Calculated properties

thermal ALD TiSi₂ from TiBr₄ + Si₂Cl₆ + H₂ (in that order) on Si/Ti-terminated C54-TiSi₂(131), a < b < c convention, doses: 10 Pa for 2 s then 100 Pa for 10 s then 100 Pa for 10 s, with 5 s purges by a mean-field microkinetic model on RPBE//rev-vdW-DF2 (worse than guessing on published processes) (remark: this model missed its lab check; depends on steps whose barriers are unknown; no growth of TiSi2; that may be false, as this functional puts deposition too far uphill) → net Si loading per cycle at T = 100 °C 0.00 atoms/nm², net Ti loading per cycle at T = 100 °C 0.00 atoms/nm², net Si loading per cycle at T = 200 °C 0.00 atoms/nm², net Ti loading per cycle at T = 200 °C 0.00 atoms/nm², net Si loading per cycle at T = 300 °C -0.19 atoms/nm², net Ti loading per cycle at T = 300 °C -0.096 atoms/nm²